{"compound": "ABC-type thermal ALD of Pt on Pt(111) (A = PtF6, B = HI, C = H2)", "system": "doses: 10 Pa for 2 s then 100 Pa for 10 s then 100 Pa for 10 s, with 5 s purges", "method": "a mean-field microkinetic model on rev-vdW-DF2 (worse than guessing on published processes)", "remark": "this model missed its lab check; etching; that may be false, as this functional puts deposition too far uphill", "net Pt growth per cycle (400 °C) [atoms/nm²]": -0.90}